DFT results

Formula; Symmetry; System; experiment; Theory; Remark; Computed VBM–CBM gap [eV]
Ge3Sr5; I4/mcm; -; -; r2SCAN meta-GGA; -; 0.0
O12RaSr3Ti4; P4/mmm; -; -; HSE06 hybrid DFT; -; 3.3
ordered CdTe0.25Se0.75; Pmm2; -; -; an optimally tuned hybrid with spin-orbit coupling; -; 1.6
spinel O4Sc2Zn; -; -; -; r2SCAN+rVV10; -; 3.6
CuZr15O32; P1; -; -; HSE06 hybrid DFT; -; 1.5
Hf2Se3S3; Pm; -; -; HSE06 hybrid DFT; -; 1.3
O4SeTe; Ima2; -; -; HSE06 hybrid DFT; -; 4.3
Ag2GeMgO4; Pc; -; -; DD-r2SCANH with spin-orbit coupling; -; 3.1
Fe11O12; P-1; -; -; r2SCAN+U; -; 1.4
Ga15PtSe40; P1; -; -; HSE06 hybrid DFT; -; 1.2
Th2S3-type O3Ti2; Pnma; start: r²SCAN; O3Ti2 (corundum): band gap 0.1 eV (approximate, low-temperature semiconducting phase); GW (G0W0@r2SCAN); -; 0.6
AlGeTe; R-3m; -; -; r2SCAN+rVV10; -; 0.9
Ni10P3Sn; P-3m1; -; -; r2SCAN meta-GGA; -; 0.0
GeIKO6; P312; -; -; HSE06 hybrid DFT; -; 4.7
K4Nb2O7; C2/m; -; -; r2SCAN meta-GGA; -; 4.6
Ba4S11Sb4; Pnnm; -; -; HSE06 hybrid DFT; -; 2.1
Hf2N2S; P-3m1; -; -; r2SCAN+rVV10; -; 1.2
Na2O7Sn3; Pnma; -; -; HSE06 hybrid DFT; -; 3.7
Fe4O16Rh3ScZn4; C2/m; -; -; HSE06 hybrid DFT; -; 2.5
ordered Cd0.6Zn0.4Te0.2Se0.8; Cm; -; -; HSE06 hybrid DFT; -; 1.6
NbZn5; Cmmm; -; -; r2SCAN meta-GGA; -; 0.0
O6Ta2Zn; Imm2; -; O6Ta2Zn (Pbcn): band gap 4.36 eV; HSE06 hybrid DFT; -; 4.5
Ga3IrSr; Cmcm; -; -; r2SCAN meta-GGA; -; 0.0
CdCu2Sm2; P4/mbm; -; -; r2SCAN+rVV10; 4f levels left out; 0.0